Calculated properties

Compound, Symmetry, Method, net magnetization [μ_B/atom]
HfVMoN, P4/nmm, r²SCAN, 0.32
PaCl₄ (protactinium(IV) chloride), I4₁/amd, r2SCAN+rVV10, 0.00
Cu2Sb-type MnZnSb, -, PBE, 0.82
Ba2LuBiO6, Fm-3m, r2SCAN+rVV10, 0.00